DFT results

formula	space group	theory	density of states N(E) averaged over approximately E<sub>F</sub> ± 0.2 eV [states/eV per atom]	average band velocity magnitude at E<sub>F</sub> [10⁵ m/s]	G<sub>H</sub> [GPa]	VRH Young's modulus [GPa]	elastic stiffness c11 [GPa]	elastic stiffness c12 [GPa]
TaIrNiAl	P4mm	r2SCAN meta-GGA	0.529	5.097	113.8	293.6	373.3	160.5